Within rev-vdW-DF2, In₃Ga₅As₈ in No. 160 (at the lattice parameters of In₃Ga₅P₈) is found to have a calculated Eg (direct) of 0.226 eV.

AgHgPO₄ in No. 7 was studied in HSE06, where its calculated band-gap energy equals 2.7 eV.

Within HSE06, RbKMgO₂ in No. 107 (at the lattice parameters of RbKCdO₂) is found to have a calculated Eg (direct) of 2.131 eV.

GaBP₂ in No. 26 was studied in MS1, where its ΔHf equals -0.3 eV atom⁻¹.